DFT results

Within RPBE//rev-vdW-DF2, HCOOH(ads) → HCO(ads) + OH(ads) on Mo(321) is found to have an activation barrier from the adsorbed reactant of 0.52 eV and an energy of the transition state relative to the gas-phase reactant of -0.54 eV.
Sb replacing Al (Sb_Al) in zinc blende AlP [F-43m, cubic] (neutral, defect concentration 1 × 10²⁰ cm⁻³) was studied in r²SCAN + T-matrix and Boltzmann transport (remark: this method missed its lab check), where its lattice thermal conductivity at 200 K equals 36.3 W/(m K), its lattice thermal conductivity at 400 K equals 25.2 W/(m K) and its lattice thermal conductivity at 600 K equals 19.3 W/(m K).
Gd replacing Si (Gd_Si) in 3C-SiC (net charge -1 per defect, number density 1 x 10^20/cm^3, scattering by free charge carriers excluded) was studied in PBEsol (partly with r²SCAN force constants) + T-matrix and Boltzmann transport (remark: the same calculation in r2SCAN missed its lab check on dopants that give free carriers; from a small supercell, whose images affect the defect strongly), where its lattice thermal conductivity at 300 K (with only the defect's mass change) equals 174 W/(m K).
gaseous SnFI3 (name: fluorotriiodotin) was studied in ωB97X-D3(BJ), where its Hirshfeld charge on the Sn atom equals 0.43 e, its Hirshfeld charge on the F atom equals -0.29 e and its Hirshfeld charge on each I atom equals -0.05 e.
Within DFT (PBEsol), Ag at the Cu/TaN coincidence phase boundary, (111) plane of Cu against the N-terminated (0001) plane of WC-type TaN (0.66 nm² of interface per solute atom, surface cell ratio 4:3, relative rotation 30°, residual TaN strain -0.6% / -0.6%) (remark: not checked against measurements; an idealized interface, with no sites tried inside the TaN) is found to have a segregation energy from a substitutional site in bulk Cu (negative if bound) (most stable site) of -0.06 eV.
Within r²SCAN+rVV10, 1-hexyne adsorbed on amorphous HfO2 with 6.7 OH per 100 Å² of surface (in-plane cell area 1.19 nm²) (remark: one patch of a glass that a learned potential made) is found to have a change in the cell's dipole moment on adsorption (positive if its positive end points outward) of 0.01 e Å, a zero-point correction to the adsorption energy of 0.02 eV and a harmonic entropy of adsorption (250 °C, 1 bar) of -171 J/(mol K).
Within r²SCAN+rVV10, a free-standing (010) slab of polar orthorhombic (Pca21) ZrO2 with 6 cation layers (clean slab at -3% equibiaxial strain, polar axis along [001]) (remark: not checked against measurements) is found to have a mean bond length of O bound to 2 cations (at the face with the higher vacuum level) of 2.02 Å, a mean Bader charge of O bound to 2 cations (at the face with the higher vacuum level) of -1.27 e, a mean bond length of O bound to 3 cations (at the face with the higher vacuum level) of 2.09 Å, a mean Bader charge of O bound to 3 cations (at the face with the higher vacuum level) of -1.32 e, a mean bond length of O bound to 4 cations (at the face with the higher vacuum level) of 2.24 Å and a mean Bader charge of O bound to 4 cations (at the face with the higher vacuum level) of -1.34 e.
the gas-phase ion-pair formation e⁻ + AlMe2(nPr) → AlMe(nPr)⁺ + CH3⁻ + e⁻ was studied in CCSD(T)//ωB97X-D3(BJ) (remark: not checked against measurements), where its thermochemical threshold energy at 0 K equals 9.42 eV.
Interstitial O paired with Si substituting for Al in Al [Fm-3m, cubic] (supercell: 108 sites, separation: 1.88 Å, shared host neighbors: none, Al neighbors of O: 3) was studied in r2SCAN meta-GGA (remark: not checked against measurements), where its binding energy (positive if they attract) equals -0.456 eV.
Within PBEsol ΔSCF on r²SCAN+rVV10 geometries, a surface O atom (bonded to 2 H and 2 Al; donating 3 H bonds to O; level with the adsorbate-free surface's top heavy atom) beside reacted hexafluoroacetylacetone (enol) (split into C5HF6O2 (with no bond to the surface) and H (on O)) on hydroxylated α-Al2O3(0001), with 15.3 bridging OH per nm² (coverage 0.73 per nm²) (remark: its lab check passed, but had no case like this; other products may be lower) is found to have a core-level O 1s binding energy (from the vacuum level of the adsorbate-free surface, calibrated to one measured line) of 537.55 eV and a core-level O 1s binding-energy shift (relative to the substrate's own line) of 3.21 eV.
RuF adsorbed on Ru(0001) with an B precoverage of 23.6 nm⁻² (slab cell with a surface area of 1.02 nm²) was studied in r²SCAN+rVV10//rev-vdW-DF2 (remark: the same calculation in rev-vdW-DF2 missed its lab check on clean surfaces; the layer has a lower arrangement that the search missed; the search may have missed a lower arrangement of the layer), where its formation energy (against Ru(s), HF(g) and H2(g)) equals -1.06 eV and its change in adsorption energy from the clean surface (positive if weaker) equals -1.24 eV.
Within r²SCAN-D4//ωB97X-D3(BJ), the gas-phase dissociative electron attachment e⁻ + GeMe3(tBu) → GeMe3 + tBu⁻ (remark: not checked against measurements) is found to have a thermochemical threshold energy at 0 K of 2.96 eV.